{"formula": "Be-doped rock-salt MgO (2 Be replacing Mg in 16 formula units)", "case": "one quasi-random cell, (001) film at 0% biaxial strain, space group Cm, pseudocubic axes a ≤ b", "xc": "DFT (PBEsol)", "remark": "not checked against measurements", "a [Å]": 4.185, "b lattice parameter [Å]": 4.199, "unit-cell edge length c [Å]": 4.185, "cell volume per formula unit [Å^3]": 18.38, "maximum deviation of the cell angles from 90° [deg]": 0.6}
{"formula": "layered hexagonal Al₀.₆₇Sc₀.₃₃N alloyed with La (8.33% of the cation sublattice), flat layers imposed", "case": "lattice-matched in plane to wurtzite (0001), biaxially strained by -2%, one SQS supercell (Al₂₈Sc₁₆La₄N₄₈)", "xc": "r2SCAN+rVV10", "remark": "not checked against measurements", "lattice constant a [Å]": 3.263, "cell parameter c [Å]": 4.733}
{"formula": "ZrO₂ (polar orthorhombic, Pca2_1) co-doped with La on 6.25% and Si on 3.12% of cation sites, with charge-compensating vacancies on 1.56% of the O sublattice", "case": "0 GPa, Zr₂₉La₂SiO₆₃ quasirandom supercell, single configuration", "xc": "HSE06 hybrid DFT", "remark": "not checked against measurements; the polar phase is strongly distorted", "lattice constant a [Å]": 5.289, "unit-cell parameter b [Å]": 5.102, "cell parameter c [Å]": 5.128}
{"formula": "Hg1 La1 Pd1", "sg": "P6̄2m", "xc": "r2SCAN meta-GGA", "a [Å]": 7.828, "cell parameter along the c axis [Å]": 4.035}
{"formula": "YNi2Ge2", "sg": "I4/mmm", "experiment": "a = 4.043, c = 9.763 Å (CeAl2Ga2 type)", "xc": "r2SCAN meta-GGA", "a [Å]": 4.038, "cell parameter along the c axis [Å]": 9.752}
{"formula": "rutile-type TiO₂ with 2 substitutional Al on the Ti sublattice and 1 vacancy on the O sublattice per 8-formula-unit cell", "case": "(101) epilayer, -2% biaxial strain, most stable atomic arrangement identified, sp. gr. P1, crystallographic axes of ideal rutile", "xc": "r2SCAN+rVV10", "remark": "not checked against measurements", "a [Å]": 4.489, "b lattice parameter [Å]": 4.444, "unit-cell edge length c [Å]": 2.969, "cell volume per formula unit [Å^3]": 29.57, "maximum deviation of the cell angles from 90° [deg]": 2.2}
{"formula": "wurtzite GaN with Er on 41.7% of the cation sites", "case": "stress-free, one quasi-random Ga28Er20N48 cell", "xc": "HSE06 hybrid DFT", "remark": "not checked against measurements", "lattice constant a [Å]": 3.450, "cell parameter c [Å]": 5.335}
{"formula": "wurtzite GaN with Mg on 16.7% of the cation sites and Nb on 8.33% of the cation sites", "case": "stress-free, one quasi-random Ga36Mg8Nb4N48 cell", "xc": "DFT-LDA", "remark": "not checked against measurements", "lattice constant a [Å]": 3.207, "cell parameter c [Å]": 5.165}
{"formula": "layered hexagonal AlN alloyed with Lu (8.33% of the cation sublattice), flat layers imposed", "case": "lattice-matched in plane to wurtzite (0001), biaxially strained by 0%, one SQS supercell (Al₄₄Lu₄N₄₈)", "xc": "DFT (PBEsol)", "remark": "not checked against measurements", "lattice constant a [Å]": 3.165, "cell parameter c [Å]": 4.469}
{"formula": "anatase TiO2 with 1 Al for Ti and 1 Ta for Ti in 16 formula units", "case": "lowest arrangement found, stress-free, space group Pmm2, the ideal anatase cell's axes a ≤ b", "xc": "DFT-LDA", "remark": "not checked against measurements", "a [Å]": 3.742, "b lattice parameter [Å]": 3.743, "unit-cell edge length c [Å]": 9.481, "cell volume per formula unit [Å^3]": 33.20}
{"formula": "a random zinc-blende GaAs0.75Sb0.25 alloy", "xc": "r2SCAN meta-GGA", "lattice constant a [Å]": 5.783, "average As-Ga nearest-neighbor distance [Å]": 2.471, "average Ga-Sb nearest-neighbor distance [Å]": 2.612}
{"formula": "perovskite cell of 8 CaTiO₃ units with 5 of its titanium atoms replaced by zirconium", "case": "one SQS supercell relaxed to zero stress, P1 symmetry, pseudocubic a ≤ b ≤ c", "xc": "r2SCAN+rVV10", "remark": "not checked against measurements", "a [Å]": 3.929, "b lattice parameter [Å]": 3.933, "unit-cell edge length c [Å]": 3.945, "cell volume per formula unit [Å^3]": 60.93, "average M–X–M angle between connected octahedra [deg]": 147.7, "maximum deviation of the cell angles from 90° [deg]": 1.8}